Q: What does ωB97M-V/SMD//B3LYP-D4 give for the transition state in the aqueous cleavage of the P-O bond of PO(OH)2-OSi(OH)3 (a cluster model of phosphosilicate glass) by OH⁻ (3 further explicit waters, etchant at 1 mol/L, direct path with no adduct; at this point: P-O forms, P-O breaks and H transfer)?
A: The P-O Wiberg bond order (bond to the leaving group) is 0.12, the IAO partial charge of the central P is 2.16 e, the IAO charge on the leaving O is -0.91 e and the P-O WBO (bond being formed) is 0.07.

Task: estimate the ωB97M-V/SMD//B3LYP-D4 result for the first transition state in the aqueous cleavage of the P-O bond of PO(OH)2-OSi(OH)3 (a cluster model of phosphosilicate glass) by F⁻ (3 further explicit waters, etchant at 1 mol/L, associative path; at this point: P-F forms and H transfer).
Answer: P-O Wiberg bond order (bond to the leaving group) 0.65, IAO partial charge of the central P 2.23 e, IAO charge on the leaving O -1.01 e and P-F WBO (bond being formed) 0.24

Q: What does ωB97M-V/SMD//B3LYP-D4 give for the second intermediate in the aqueous cleavage of the P-O bond of PO(OH)2-OPO(OH)2 (a cluster model of phosphosilicate glass) by HF2⁻ (3 further explicit waters, etchant at 1 mol/L, associative path; at this point: adduct)?
A: The P-O Wiberg bond order (bond to the leaving group) is 0.51, the IAO partial charge of the central P is 2.28 e, the IAO charge on the leaving O is -0.99 e and the Wiberg index of the P–F bond just formed is 0.52.

Task: estimate the ωB97M-V/SMD//B3LYP-D4 result for the intermediate in the aqueous cleavage of the P-O bond of PO(OH)2-OSi(OH)3 (a cluster model of phosphosilicate glass) by water (helped by H3PO4) (3 further explicit waters, etchant at 1 mol/L, associative path; at this point: adduct).
Answer: P-O Wiberg bond order (bond to the leaving group) 0.54, IAO partial charge of the central P 2.22 e and IAO charge on the leaving O -0.98 e